Calculated properties

CaLa2GeCl4 [P-3m1] was studied in an independent-particle absorption spectrum (r²SCAN+rVV10, shifted to G0W0's gap), where its spread in the absorption edge across light polarizations equals 0.49 eV, its photovoltaic efficiency limit for an absorber thickness of 500 nm equals 22.9 %, its linear absorption coefficient at a wavelength of 1064 nm equals 17.24 per μm, its birefringence (λ = 1064 nm) equals 0.472, its refractive index at 1064 nm equals 2.77 and its theoretical offset of the absorption edge above Eg equals 0.18 eV.

Within r²SCAN+D4 with independent particles and HSE06's gap, TiOCl2 [Immm] is found to have a spread in the absorption edge across light polarizations of 0.09 eV.

Within r²SCAN with independent particles and HSE06's gap, KP2N3F2 [Pnc2] (gap: HSE06, wavelength: 589, thickness: 500) is found to have a spread in the absorption edge across light polarizations of 1.27 eV, a linear absorption coefficient at a wavelength of 589 nm of 0.00 per μm, a high-frequency dielectric constant ε∞ in the independent-particle approximation of 2.87 and a V-number of 55.7.

K2SnO3 [Pnma] (gap: HSE06, wavelength: 589, thickness: 500) was studied in r²SCAN with independent particles and HSE06's gap, where its spread in the absorption edge across light polarizations equals 0.44 eV, its linear absorption coefficient at a wavelength of 589 nm equals 0.00 per μm, its high-frequency dielectric constant ε∞ in the independent-particle approximation equals 2.94 and its V-number equals 30.9.